With PBEsol, we obtain for Co4Ag intermetallic in R-3m a mass density of 9.672 g/cm³, an average nearest-neighbor distance of 2.432 Å, a length of lattice vector a of 2.556 Å, a c of 31.27 Å and a mean Ag-site bond distance (CN = 12) of 2.652 Å.
Calculations on NbTaCo3Ir intermetallic in R3m with LDA (remark: doubtful: it includes the strain energy of another functional's geometry) yield a formation energy of -0.32 eV per atom.
With GAM, we obtain for Sn2GeZnSe4 in Pm a calculated minimum vertical band gap of 0.406 eV.
Calculations on YSbO4 in I41/amd with PBEsol yield a volume per atom of 14.6 A^3/atom.